Calculated properties

Compound & Functional & Distance to the closest Co atom at the transition state for the easiest surface hop [angstrom] & Adatom height at the transition state of the easiest hop, relative to the clean surface's outermost atom [angstrom] & Bader charge at the saddle point for the most favorable hop [e] & abs(μ_spin) on the adatom (Hirshfeld, easiest-hop saddle) [μB] \\
\hline
single Ni adatom on bare CoSi2(111), ending in a Si-Co-Si trilayer & r2SCAN+rVV10 & 2.18 & 1.37 & 0.06 & 0.78 \\